{"formula": "YZn4Ga2 (100) surface", "sg": "No. 65", "case": "t_film = 10.1 Å", "xc": "r²SCAN", "D(E) averaged from about 0.2 eV below to about 0.2 eV above EF [states/eV per atom]": 0.337}
{"formula": "Al6PAs5", "sg": "C2", "case": "(100) surface, 12.0 Å film", "xc": "GGA-PBEsol", "E_surf [J m⁻²]": 0.82}
{"formula": "Cd2Zn3STe4 (11-20) surface", "sg": "No. 160", "case": "t_film = 8.6 Å", "xc": "HSE06", "ionization energy [eV]": 5.90}
{"formula": "MgZnO2 (010) surface", "sg": "No. 26", "case": "t_film = 16.8 Å", "xc": "GGA-PBEsol", "E_vac − E_CBM [eV]": 3.55}
{"formula": "InGa4Al2As7", "sg": "No. 160", "case": "neutral gallium vacancy (V_Ga) (site 3 of 4), simulation box of 42 atoms", "xc": "r²SCAN", "remark": "doubtful", "M_tot per cell [Bohr magnetons]": 0.250, "highest spin moment of any atom [Bohr magnetons]": 0.052}
{"formula": "cadmium orthosilicate (Cd2SiO4)", "sg": "No. 70", "case": "neutral cadmium on the silicon site (Cd_Si), simulation box of 28 atoms", "xc": "rev-vdW-DF2", "M_tot per cell [Bohr magnetons]": 1.995, "highest spin moment of any atom [Bohr magnetons]": 0.251}
{"formula": "Zr4PtGa", "sg": "I422", "case": "(100) surface, 13.3 Å film", "xc": "r2SCAN+SOC", "remark": "doubtful: it includes the strain energy of another functional's geometry", "E_surf [J m⁻²]": 2.00}
{"formula": "MgLaSc2Pd4", "sg": "No. 166", "case": "tantalum-for-scandium substitution (Ta_Sc), sublattice concentration 1/8", "xc": "r2SCAN+SOC", "remark": "doubtful: it includes the strain energy of another functional's geometry", "energy of substitution [eV]": 1.88}
{"formula": "BaTiNiP2", "sg": "I-4m2", "case": "neutral Ni-on-P antisite, 25-atom cell, from the pure elements", "xc": "OFR2", "remark": "doubtful: it includes the strain energy of another functional's geometry", "defect formation energy [eV]": 3.41}
{"formula": "Sc4BiSe3", "sg": "No. 47", "xc": "HISS", "D(E) averaged from about 0.4 eV below to about 0.4 eV above EF [states/eV per atom]": 0.449}
{"formula": "SrAg8Ga4", "sg": "No. 2", "case": "lithium-for-silver substitution (Li_Ag) (10-fold site), sublattice concentration 1/16", "xc": "r²SCAN", "energy of substitution [eV]": -0.51}
{"formula": "Cs3Cl2Br", "sg": "No. 164", "xc": "GGA-PBEsol", "atomic volume [Å³/atom]": 42.8}